Calculated properties

compound & symmetry & system & method & remark & computed band gap Eg [eV] & measured \\
\hline
GdCsSe₂ & R-3m & - & HISS & - & 2.8 & - \\
RhV₄ & C2/m & (001) surface plane, thickness t = 15.7 Å & DFT (PBEsol) & - & 0.0 & - \\
NiCa₂ & Pnma & - & DFT (PBEsol) & - & 0.0 & - \\
Pb₂Mg₂TeSSe₂ & P-1 & - & LAK & - & 1.4 & - \\
Li₄CaAs₂ & C2/m & - & r2SCAN meta-GGA & - & 1.3 & - \\
Na₂KP & - & film with its surfaces parallel to the (110) planes, ~8 Å thick, indexed on the ordered crystal's axes, outermost Na replaced by Ag & HSE06 hybrid DFT & - & 0.0 & - \\
PdBi₂ & Fm-3m & - & MGGAC & - & 0.0 & PdBi2 (phase not stated): band gap 0 eV (a metal, no gap) \\
Ga₂Ag₂Ca & P4/nmm & - & HSE06 hybrid DFT & - & 0.0 & - \\
Li2TlCl3 & Immm & - & HSE06 hybrid DFT & - & 4.7 & - \\
Hf₃S₄Te₂ & C2/m & - & r2SCAN+SOC & - & 0.0 & - \\
GaBa₄O & Pmn2₁ & - & HSE06 hybrid DFT & - & 0.0 & - \\
Mn₂CrSrF₈ & Cmmm & (010) surface plane, thickness t = 11.1 Å & PBEsol+DMFT & not the ground state & 4.2 & - \\
La2AlSi & - & (110) film, about 10 Å thick (on the ordered crystal's own axes), with Y for the outermost La & HSE06 hybrid DFT & - & 0.0 & - \\
Al₃B₅N₅P₃ & Cm & two-dimensional crystal, number of layers: 2 & HSE06+D3(BJ) & doubtful: the cell may not be fully relaxed & 1.4 & - \\
CsTeSe₃ & P2₁/c & - & HSE06 hybrid DFT & - & 1.5 & - \\
Cu₃InO₂ & Cmce & (110) surface plane, thickness t = 9.2 Å & HSEsol & - & 1.1 & - \\
CaLaCuTe3 & P21/m & (010) surface, 6.4 Å film & DFT (PBEsol) & - & 0.6 & - \\
In₂RbCsO₂ & Cm & (010) surface plane, thickness t = 7.1 Å & HSE06 hybrid DFT & doubtful: the cells may differ in a second way, such as a distortion that only some of them made, so their differences needn't come from the stated change & 1.6 & - \\
TiZr₂HfN₄ & C2/m & (010) surface plane, thickness t = 7.9 Å & DFT (PBEsol) & - & 0.0 & - \\
VPd3 & Pm-3m & (111) surface, 11.1 Å film & DFT-LDA & - & 0.0 & - \\
Ca4FeO5 & I4/m & (100) surface, 11.0 Å film & HSE06 hybrid DFT & - & 2.0 & - \\
MoVPt2Se8 & P2 & sheet, 2 layers & HSE06 hybrid DFT & doubtful: the cells may differ in a second way, such as a distortion that only some of them made, so their differences needn't come from the stated change & 0.8 & - \\
InHBr & C2/m & (001) surface plane, thickness t = 17.9 Å & HSE06 hybrid DFT & - & 2.8 & - \\
Pd₄CaGe₂ & P4₂/mnm & (001) surface plane, thickness t = 3.9 Å & HSE06 hybrid DFT & - & 0.0 & - \\
ordered CdS₀.₆Te₀.₄ & R3m & (11-20) surface plane, thickness t = 6.4 Å & HSE06 hybrid DFT & - & 2.4 & CdS0.6Te0.4 (alloy): optical gap 1.54 eV (film, direct allowed transition, Tauc plot) \\
Zn₃TiSc₂ & P4/mmm & (101) surface plane, thickness t = 12.3 Å & r2SCAN meta-GGA & - & 0.0 & - \\
Rh₂W & Pnma & - & DFT (PBEsol) & - & 0.0 & - \\
MnK₂H₆ & Fm-3m & - & r2SCAN meta-GGA & - & 3.5 & - \\
AlCo₄Ti₃ & Fmmm & - & r2SCAN+rVV10 & - & 0.0 & - \\
Sn₄AuIr & P4/mmm & (101) surface plane, thickness t = 15.0 Å & HISS & - & 0.0 & - \\
Mo₅NbTa₂ & I4/mmm & (100) surface plane, thickness t = 9.0 Å & HSE06 hybrid DFT & - & 0.0 & - \\
Bi₂Fe & I4/mcm & - & DFT (PBEsol) & - & 0.0 & - \\